Calculations on the initial uptake of bis(tert-butylimido)bis(dimethylamido)molybdenum after the inhibitor 3-hexyne (100 Pa; a layer with a one-molecule gap in each cell wherever it stays) on clean molybdenum (110) versus OH-terminated amorphous SiO$_2$ (4.1 OH/nm²) (precursor at 10 Pa) with transition-state theory on optB88-vdW//r²SCAN+rVV10 (no better than guessing on published processes) (remark: r2SCAN+rVV10 missed its lab check on sticking probabilities; first steps on ideal surfaces, not a film's selectivity; one patch of a glass that a learned potential made; the slab has a lower form; this approach missed its lab check on selectivity; uptake on Mo(110) is rough; uptake on SiO2 may be too high) yield a log10 of the uptake rate on Mo(110) over that on SiO2 (150 °C) of -35.0, a log10 of the uptake rate on Mo(110) over that on SiO2 (250 °C) of -30.5 and a log10 of the uptake rate on Mo(110) over that on SiO2 (350 °C) of -27.4.